First-principles data

At the r²SCAN on HSE06 geometries level, the (Si_Ga–Li_Ga) defect complex in wurtzite gallium(III) nitride (#186) (charge +1, spin 1, about C1 symmetry, nucleus: Ga with 4 N at 1.92 to 1.98 Å, 1.94 Å from the atom with the most spin) (remark: the isotropic part lacks core polarization; in a test radical the isotropic part was over 25% off the all-electron value) shows an isotropic hyperfine parameter a(⁶⁹Ga) of -52.0 MHz and a ⁶⁹Ga anisotropic hyperfine parameter b (A∥ = a + 2b) of 0.59 MHz.